* Ga<sub>2</sub>RuCa [No. 123]: DFT-r2SCAN lattice constant a 3.161 Å, lattice constant c 7.094 Å, density 6.573 g/cm³, mean distance to the nearest neighbour 2.743 Å
* ZrCaN<sub>2</sub> [No. 166], -0.5% biaxial strain in the (0001) plane: DFT-r2SCAN lattice constant a 3.297 Å, lattice constant c 16.86 Å, density 5.001 g/cm³, mean distance to the nearest neighbour 2.312 Å, shortest distance from Ca to its first shell of neighbours 2.489 Å, longest distance from Ca to its first shell of neighbours 2.489 Å
* NiRhF6 [R-3], +2.4% biaxial strain in the (0001) plane: DFT-r2SCAN lattice constant a 5.033 Å, lattice constant c 13.24 Å, density 4.727 g/cm³, mean distance to the nearest neighbour 1.934 Å, shortest distance from F to its first shell of neighbours 1.929 Å, longest distance from F to its first shell of neighbours 1.968 Å
* Ga<sub>2</sub>Zn<sub>2</sub>Y [No. 69]: DFT-r2SCAN lattice constant a 5.746 Å, lattice constant b 5.783 Å, lattice constant c 10.78 Å, density 6.660 g/cm³, mean distance to the nearest neighbour 2.582 Å, mean distance from Ga to its 4 nearest neighbours 2.538 Å